First-principles data

At the r2SCAN+U level, monoclinic PtCu<sub>2</sub>Y<sub>2</sub>SrBa<sub>2</sub>O<sub>10</sub> [C2/m] shows a calculated band gap of 1.90 eV.
At the derived from the RPA on the volume (on r2SCAN's orbitals) level, wolframite-type WMgO<sub>4</sub> [P2/c] shows a density by the RPA of 6.91 g/cm³. In experiments on WMgO4 (P2/c), the density is 6.89 g/cm³.
At the r2SCAN level, monoclinic Cs<sub>2</sub>NaVO<sub>4</sub> (cesium sodium vanadium oxide) [P2<sub>1</sub>/m] shows a density of 4.32 g/cm³, an energy above competing phases of -32 meV/atom and a cohesive energy of 4.69 eV/atom.
According to r2SCAN, Na2SO4 [Cmcm] has a formation energy of -1.97 eV per atom. As measured, it has a formation enthalpy of -330.9 kcal/mol (III, 298 K).
According to r2SCAN, the (001) surface of Cr2Rh3 [I4/mmm] has a surface energy of 2.04 J/m².
According to r2SCAN, V2PdC [P63/mmc] has a density of 7.80 g/cm³, an energy above competing phases of 23 meV/atom, a cohesive energy of 5.75 eV/atom and a states at Fermi level of 0.75 per eV per atom.
According to PBEsol, MgZn2-type Zn<sub>2</sub>Ti has a density of 6.85 g/cm³, an energy above competing phases of -9 meV/atom and a states at Fermi level of 0.59 per eV per atom.
At the PBEsol level, Ag3BiTe3 [R-3] (compare: mixture) shows a volume in PBEsol of 27.05 Å³ per atom and a formation energy in PBEsol of -0.072 eV per atom.
At the r2SCAN level, Zn3MoN4 [Pmn21] shows a magnetic moment of 0.00 μB per atom.
At the a fit to the RPA's screening (on r2SCAN's bands) level, orthorhombic CdP<sub>2</sub> (cadmium phosphide) [Pna2<sub>1</sub>] shows an inverse range of the screening of 1.21 Å⁻¹.
According to r2SCAN, a (2-1-16)-oriented surface of akimotoite (MgSiO<sub>3</sub>) has a surface energy of 1.34 J/m².
At the PBEsol+DMFT at 600 K, paramagnetic level, cubic Gd<sub>2</sub>Ru<sub>2</sub>O<sub>7</sub> (gadolinium ruthenium oxide) [Fd-3m] shows an instantaneous local moment by DMFT of 2.058 μB, a lasting local moment by DMFT of 1.64 μB and a paramagnet's gap by DMFT of 0.0 eV.